MS-PBEl gives CaTiCu2 intermetallic (space group P4/mmm) (remark: doubtful: it includes the strain energy of another functional's geometry) an energy of formation of 0.00 eV per atom.
DFT-PBEsol predicts that RuPdGaAl (space group F-43m) has an energy of formation of -0.63 eV per atom.
DFT-r2SCAN predicts that Cu3VSe3Te (space group R3m) has an energy of formation of -0.51 eV per atom.
PET-OMAD-S (machine-learned potential) predicts that AgTl3As2Se2 (space group P-4m2) has an energy of formation of 0.00 eV per atom.
DFT (LDA) predicts that Ga2SeI4 (space group I4/mmm) has an energy of formation of -0.41 eV per atom.
DFT-PBEsol gives Nb6C3N2 (space group C2/m) an energy of formation of -0.89 eV per atom.
DFT-PBEsol predicts that Pd4Al3 intermetallic (space group Immm) has an energy of formation of -0.74 eV per atom.
DFT-PBEsol predicts that ZnHg2TeSSe (space group P21) has an energy of formation of -0.32 eV per atom.
DFT-PBEsol gives HfTiMnPd intermetallic (space group P4mm) an energy of formation of -0.47 eV per atom.
r2SCAN+D3(BJ) predicts that HP1-silicon(IV) sulfide has an energy of formation of -0.83 eV per atom. When SiS2 (Ibam) is measured, the formation enthalpy is -250.6 kJ/mol (298 K).
MACE-MPA-0 (machine-learned potential) predicts that Ti3Al5 (space group Pmmm) has an energy of formation of -0.41 eV per atom.
PET-MAD-S 1.6 (machine-learned potential) predicts that LiSbF6 (lithium antimony hexafluoride) (space group Fm-3m) has an energy of formation of -2.73 eV per atom.